Simulation summary

Sr3BrCl2F3 in Pmmn, No. 59 by DFT (PBE) -> energy of formation -3.2 eV per atom
Cs2FeF6 in I4/mmm, No. 139 by r²SCAN+U (remark: the magnetic order is undecided) -> largest atomic moment 3.29 μB, magnetisation 0.26 T, lead of parallel spins over the best other order 0.0 meV per magnetic atom
HfCoGa in Pnma, No. 62 by DFT (PBE) -> energy of formation -0.5 eV per atom
rubidium tetrachloroaurate(III) (RbAuCl4) in C2/c, No. 15 by r²SCAN+rVV10 -> net moment 0.0 μB per atom
Pd4As2Se7 in P1, No. 1 by hybrid DFT (HSE06) -> calculated band gap 1.7 eV
Rb2SeBr2F4 in I4/mmm, No. 139 by r²SCAN+rVV10 -> volume 25 Å³ per atom
RhTe6Br3 in R-3c, no spin by DFT (PBE) -> energy of formation -0.3 eV per atom
SrB2O4 in Aea2 by r²SCAN+rVV10 -> bulk modulus 78 GPa